When an Al–Mn defect pair (Al_Ga–Mn_Ga) in α-gallium(III) nitride (charge -1, spin 5/2, about C1 symmetry, nucleus: Mn with 4 N at 2.07 to 2.08 Å, part of the defect and with the most spin) is calculated with DD-PBE0 on HSE06 geometries (remark: not checked against measurements), the manganese-55 quadrupolar coupling constant is 2.29 MHz.